crystal	system	functional	remark	classical electron capture barrier at charge -1 from the configuration coordinate diagram [eV]	activation barrier for capture of an electron at charge -1, Marcus model [eV]	Marcus barrier height for hole trapping at the defect with charge -2 [eV]
ferroelectric orthorhombic HfO2	v_Hf center, spin-polarized, total moment 1 μB at charge state -1 and 0 μB at charge state -2	r²SCAN	such barriers missed their lab check, and real ones can be far lower	1.12	1.47	0.00